Calculated properties

An yttrium dopant on a hafnium site complexed with a titanium dopant on a hafnium site (Y_Hf–Ti_Hf) in baddeleyite-type HfO2 (q = -1) was studied in r2SCAN (remark: such values missed their lab check), where its O 1s BE shift vs. defect-free bulk in the initial-state approximation (single atom 4.1 Å from the defect centre, higher-valued of 2 environments at this distance) equals -0.27 eV.

Within r2SCAN, Ga on Al's site next to Mg on Al's site in alpha-Al2O3 [R-3c] (charge -1) (remark: such values missed their lab check) is found to have an initial-state O 1s BE shift vs. pristine bulk (one atom at 3.0 Å from the defect center, lower-valued of 2 distinct environments there) of -0.92 eV, an O 1s BE shift vs. defect-free bulk in the initial-state approximation (single atom 3.0 Å from the defect centre, higher-valued of 2 environments at this distance) of -0.50 eV, an initial-state O 1s BE shift vs. pristine bulk (one atom at 3.2 Å from the defect center, lower-valued of 2 distinct environments there) of -0.97 eV and an O 1s BE shift vs. defect-free bulk in the initial-state approximation (single atom 3.2 Å from the defect centre, higher-valued of 2 environments at this distance) of -0.15 eV.

Within r2SCAN, a hydrogen interstitial complexed with a silicon dopant on a lanthanum site (H_i–Si_La) in hexagonal La2O3 (q = +2) (remark: such values missed their lab check) is found to have an O 1s EB(defective) − EB(pristine) in the initial-state picture for an atom 1.4 Å from the defect centre of 0.80 eV, an O 1s EB(defective) − EB(pristine) in the initial-state picture for an atom 1.5 Å from the defect centre of 0.78 eV, an O 1s EB(defective) − EB(pristine) in the initial-state picture for an atom 2.2 Å from the defect centre of 1.61 eV, an O 1s EB(defective) − EB(pristine) in the initial-state picture for an atom 2.5 Å from the defect centre of 0.76 eV, an O 1s EB(defective) − EB(pristine) in the initial-state picture for an atom 2.7 Å from the defect centre of 0.95 eV and an O 1s EB(defective) − EB(pristine) in the initial-state picture for an atom 3.5 Å from the defect centre of -0.17 eV.

Within r2SCAN, a niobium dopant on a titanium site complexed with a magnesium dopant on a titanium site (Nb_Ti–Mg_Ti) in tetragonal SrTiO3 (q = -1) (remark: such values missed their lab check) is found to have an O 1s BE shift vs. defect-free bulk in the initial-state approximation (single atom 2.9 Å from the defect centre, higher-valued of 2 environments at this distance) of 0.17 eV, an O 1s EB(defective) − EB(pristine) in the initial-state picture for an atom 3.9 Å from the defect centre of 0.06 eV and an O 1s EB(defective) − EB(pristine) in the initial-state picture for an atom 4.0 Å from the defect centre of -0.31 eV.